Computed values

Within r2SCAN+U, Al₂Ti₃O₅ [P1̄] (remark: the magnetic order is undecided) is found to have a maximum local moment m_max of 1.05 Bohr magnetons.